Mn(BH₄)₂ in I4₁/acd, no. 142
functional: r2SCAN shifted to the HSE06 gap
refractive index at long wavelengths: 1.71
electronic permittivity: 2.91
refractive index at 589 nm: 1.73
birefringence at long wavelengths: 0.022
birefringence at 589 nm: 0.024
Abbe number: 40

SrMgSbF in P4/nmm, no. 129
functional: r2SCAN shifted to the HSE06 gap
refractive index at long wavelengths: 2.64
electronic permittivity: 6.97
refractive index at 589 nm: 2.96
birefringence at long wavelengths: 0.111
birefringence at 589 nm: 0.206
onset of direct absorption at 1 per μm: 2.82 eV

Mg₂Mn₃O₈ in P6₃mc, no. 186
functional: r2SCAN+U shifted to the HSE06 gap
refractive index at long wavelengths: 2.24
electronic permittivity: 5.01
refractive index at 589 nm: 2.34
birefringence at long wavelengths: 0.223
birefringence at 589 nm: 0.250
Abbe number: 15

PbMnCl₄ in I4₁/amd, no. 141
functional: r2SCAN+U+rVV10 shifted to the HSE06 gap
refractive index at long wavelengths: 1.88
electronic permittivity: 3.53
refractive index at 589 nm: 1.93
birefringence at long wavelengths: 0.018
birefringence at 589 nm: 0.016
Abbe number: 23

Na₄CdU₃N₈ in R3̄m, no. 166
functional: r2SCAN shifted to the HSE06 gap + spin-orbit coupling
refractive index at long wavelengths: 2.57
electronic permittivity: 6.62
refractive index at 589 nm: 2.90
birefringence at long wavelengths: 0.555
birefringence at 589 nm: 0.821
onset of direct absorption at 1 per μm: 2.17 eV

SrPaUS₆ in P3̄1c, no. 163
functional: r2SCAN+rVV10 shifted to the HSE06 gap
refractive index at long wavelengths: 2.37
electronic permittivity: 5.60
refractive index at 589 nm: 2.53
birefringence at long wavelengths: 0.212
birefringence at 589 nm: 0.277
onset of direct absorption at 1 per μm: 3.00 eV

C22H22N6O4 in P-1
functional: r2SCAN+rVV10 shifted to the HSE06 gap
refractive index at long wavelengths: 1.77
electronic permittivity: 3.13
refractive index at 589 nm: 1.82
birefringence at long wavelengths: 0.222
birefringence at 589 nm: 0.244
Abbe number: 21

C₄H₉N₃O₆ in P1, no. 1
functional: r2SCAN+rVV10 shifted to the HSE06 gap
refractive index at long wavelengths: 1.58
electronic permittivity: 2.48
refractive index at 589 nm: 1.59
birefringence at long wavelengths: 0.080
birefringence at 589 nm: 0.083
Abbe number: 53

GaCl₂F in Pnna, no. 52
functional: r2SCAN+rVV10 shifted to the HSE06 gap
refractive index at long wavelengths: 1.61
electronic permittivity: 2.60
refractive index at 589 nm: 1.63
birefringence at long wavelengths: 0.081
birefringence at 589 nm: 0.087
Abbe number: 46

C₈H₆FKO₃ in P2₁/c, no. 14
functional: r2SCAN+rVV10 shifted to the HSE06 gap
refractive index at long wavelengths: 1.67
electronic permittivity: 2.80
refractive index at 589 nm: 1.71
birefringence at long wavelengths: 0.176
birefringence at 589 nm: 0.194
Abbe number: 29

Cs3NbBr7 in Cm
functional: r2SCAN+rVV10 shifted to the HSE06 gap
refractive index at long wavelengths: 1.86
electronic permittivity: 3.46
refractive index at 589 nm: 1.88
birefringence at long wavelengths: 0.051
birefringence at 589 nm: 0.067
onset of direct absorption at 1 per μm: 1.62 eV

Cr₂Se₂BrCl in Pmm2, no. 25
functional: r2SCAN+rVV10 shifted to the HSE06 gap
refractive index at long wavelengths: 3.03
electronic permittivity: 9.17
refractive index at 589 nm: 2.46
birefringence at long wavelengths: 1.224
birefringence at 589 nm: 1.312
onset of direct absorption at 1 per μm: 1.13 eV